According to PBE0-D3(BJ), the gas-phase reaction CH2CHCHCHCCH → CHCCHCHCCH + H2 (remark: not checked against measurements) has a molar reaction enthalpy at 298 K of 204.7 kJ/mol and a Δ_rS(298 K, 1 bar) of 120 J/(mol K).

At the HSE06-D3(BJ)//r2SCAN+rVV10 level, the reaction Hf(OCH3)2* + F* + Si(CH3)3(OCH3)(g) → Hf(OCH3)3* + SiF(CH3)3(g) at a top Hf atom (originally bonded to 5 F and 1 O) on F-covered amorphous HfO2 (6.7 F atoms/nm²) (simulation cell with a 1.19 nm² cross-section parallel to the surface) (remark: not checked against measurements; one patch of a glass that a learned potential made; the surface is metastable, as it has a lower form) shows a reaction energy for uptake of the ligand of -0.26 eV.

According to r2SCAN-D4/SMD//B3LYP-D4, the aqueous cleavage of the Si-O bond of Si(OH)2-O in the ring Si(OH)2O(Si(OH)2O)2 (a cluster model of strained SiO2) by H3PO4 (3 additional explicit H₂O, etchant at 1 mol L⁻¹, alternative pathway (associative) rather than the lowest found) (remark: this method missed its lab check) has a Δ‡G at 25 °C (greatest increase from the reactants or any preceding local minimum) of 69.2 kJ/mol.

At the HSE06 on r2SCAN+rVV10 geometries level, AlN in the flat-layer P6_3/mmc-type hexagonal structure (planarity imposed), with Ca on 12.5% and Hf on 12.5% of cation sites (zero pressure, one Al36Ca6Hf6N48 SQS) (remark: not checked against measurements) shows a relative energy with respect to the wurtzite phase of 163.4 meV per formula unit.